formula & system & method & remark & segregation energy from the same sort of site in bulk CuAl$_2$ (negative if bound) at the most stable site [eV] \\
\hline
θ-CuAl$_2$ (112)[1$\bar{1}$0] symmetric tilt grain boundary with Ag replacing Al & solute coverage 1.21 atoms/nm² & RPBE & not checked against measurements; may include another fault beside the boundary; a lower structure may exist & -0.54 \\